NaSrAlH6 [F-43m], +1.5% shear strain between [001] and [110] by r²SCAN+D4 => static k value 10.7